DFT results

We ran DFT (LDA) on CoCu [R-3m, No. 166] and found that its total magnetic moment per atom is 0.81 μB/atom.
When the (10-10) facet of FeAl6Si2 [P-62m, No. 189] (slab thickness = 17.3 Å) is calculated with DFT-HSE06, the DOS within ~0.2 eV of E_F is 0.193 states/eV per atom.
When BeHg3S4 [Amm2, No. 38] is calculated with mBEEF, the CBM effective mass is 0.11 m₀.
We ran DFT-HSE06 on a (100) slab of BaMnN3 (about 8 Å thick, orientation given in the ordered crystal's axes, with technetium in place of the outermost manganese) and found that its DOS within ~0.2 eV of E_F is 0.304 states/eV per atom.
We ran PET-MAD-S 1.6 (machine-learned potential) on SnSi8C [Cm, No. 8] and found that its lowest q = 0 optical phonon frequency ν_opt (minus sign if imaginary) is 92.79 cm⁻¹.
We ran DFT-r2SCAN on the Hf_Sc defect in LaScTl2Se4 [P2/m, No. 10] (site fraction 1/4) and found that its ΔE_sub is 1.74 eV.
When Rb2KCu3P2 [R-3m] is calculated with DFT-r2SCAN, the m_h* (harmonic average over directions) is 1.163 m₀, the isotropic shear modulus μ (Hill approximation) is 8.90 GPa, the VRH Young's modulus is 24.10 GPa, the elastic constant C11 is 42.66 GPa, the elastic constant C12 is 13.57 GPa and the elastic constant C13 is 21.79 GPa.
We ran rVV10 on Nb2WS5Se [Cm, No. 8] (remark: without LO-TO splitting) and found that its maximum zone-center phonon frequency (no LO-TO splitting) is 370 cm⁻¹.
We ran DFT-PBEsol on the (1 1 0) facet of Bi3SbS6 [Cmc21, No. 36] (slab thickness = 8.5 Å) and found that its E_vac − E_VBM is 5.16 eV.
We ran r2SCAN+D3(BJ) on the (0 0 1) facet of IrIn2O6 [P42/mnm, No. 136] (slab thickness = 9.8 Å) and found that its largest local magnetic moment (spin contribution) is 1.255 Bohr magnetons.
When MgCdTeS [Cm] is calculated with DFT-HSE06, the theoretical band gap E_g is 2.10 eV.
We ran vdW-DF2 on RhPt2Bi4 [C2/m, No. 12] (remark: doubtful: it includes the strain energy of another functional's geometry) and found that its ΔE_f is 0.06 eV per atom.